First-principles data

F adsorbed on the Al-terminated (110) surface of θ-CuAl2 (one atom per cell) (cut with its top layer 1.35 Å above the next (Al) layer, termination variant 1, 163 Å² surface cell) was studied in r2SCAN, where its mean Al-F bond length between added atoms and the substrate equals 1.86 Å. CsCl-type OsAl(110) with one adsorbed F atom per cell (102 Å² surface cell) was studied in r2SCAN (remark: the bare face reconstructs in this cell), where its mean Al-F bond length between added atoms and the substrate equals 1.67 Å.